Simulation summary

Q: What does r²SCAN+rVV10 give for Mo(NtBu)2(NMe2)2 adsorbed on Si(100)-(2×1), with one H on each dimer atom (coverage 0.42 per nm², intact)?
A: The nearest nonbonded approach of adsorbate C to surface H is 2.81 angstrom.

Task: estimate the r²SCAN+rVV10 result for thiophene adsorbed on amorphous SiO2 with 4.1 Si-CH3 per nm² (coverage 0.69 per nm², intact) (remark: one small patch, and a learned potential made the glass).
Answer: nearest nonbonded approach of adsorbate C to surface H 2.67 angstrom